Compound; Symmetry; Case; Functional; Remark; Result
CdPbAs2; I-42d; -; PBEsol; "metallic, and in good metals electrons carry most of the heat; the lattice part leaves out scattering by electrons, so may be too high"; "lowest optical-branch frequency at the BZ center (negative for an imaginary mode) 34.45 cm⁻¹; lattice thermal conductivity at 300 K, averaged over x, y and z 6.483 W m-1 K-1; κL perpendicular to c at 300 K 6.271 W m-1 K-1; c-axis κ_lat at 300 K 6.908 W m-1 K-1; mean κ_lat of the monoisotopic crystal at T = 300 K 6.547 W m-1 K-1"
ZrNbRu2; P4/mmm; -; PBEsol; -; theoretical Eg 0.00 eV
LiBaTlSb2; I-4m2; lattice parameters set to LiBaInSb2 values; PBEsol; -; theoretical Eg 0.00 eV
Mo2RuAl3; P63/mmc; lattice parameters set to Nb2RuAl3 values; HSE12s+SOC; -; theoretical Eg 0.00 eV